First-principles data

- FeO3Pt [R-3, No. 148]: r2SCAN+U E_f -1.0 eV/atom
- Nb2CH [R-3m, No. 166]: DFT (r2SCAN) E_f -0.5 eV/atom
- Nb2Os3Zr3 [P6_3/mcm, No. 193]: DFT (PBEsol) E_f -0.3 eV/atom
- CaMg2Rh [Pnma, No. 62]: DFT (r2SCAN) E_f -0.4 eV/atom
- BaLaO2 [I41/amd]: DFT (r2SCAN) E_f -2.9 eV/atom
- BiInTe2 [R-3m, No. 166]: r2SCAN+rVV10 E_f -0.3 eV/atom
- CrLu2O6 [P4_2/nnm, No. 134]: DFT (r2SCAN) E_f -3.0 eV/atom
- BrCaHO [P6_3mc, No. 186]: r2SCAN+rVV10 E_f -2.2 eV/atom
- Pb3Bi2Te6 [P3112]: r2SCAN+rVV10 E_f -0.3 eV/atom
- GeSiTe3 [P-31m, No. 162]: r2SCAN+D4 E_f -0.1 eV/atom
- CuLuO3 [Pnma, No. 62]: r2SCAN+U E_f -2.3 eV/atom
- PaAuSn [P63/mmc]: DFT (PBEsol) E_f -0.4 eV/atom
- Tl5VO5 [P1]: r2SCAN+rVV10 E_f -1.4 eV/atom
- HgSe2 [P3121]: r2SCAN+rVV10 E_f -0.1 eV/atom
- NbBO4 [I41/amd]: hybrid DFT (HSE06) E_f -2.7 eV/atom
- AgSnTm [F-43m, No. 216]: r2SCAN+rVV10 E_f -0.6 eV/atom
- Te5Zr [Cmcm, No. 63]: r2SCAN+D4 E_f -0.6 eV/atom
- AsHgPd [I4/mmm, No. 139]: DFT (PBEsol) E_f -0.2 eV/atom
- AsGe6Sb3 [Pm, No. 6]: r2SCAN+rVV10 E_f 0.1 eV/atom
- Ir5O30Ta9 [C2, No. 5]: r2SCANh E_f -2.3 eV/atom
- Zr [Fm-3m]: DFT (r2SCAN) E_f 0.1 eV/atom
- MgZn3GaAsSe4 [R3m]: DFT (r2SCAN) E_f -0.9 eV/atom
- HgIn2S2 [P-3m1]: hybrid DFT (HSE06) E_f -0.5 eV/atom
- Fe2H6Ir [R-3m, No. 166]: DFT (r2SCAN) E_f 0.1 eV/atom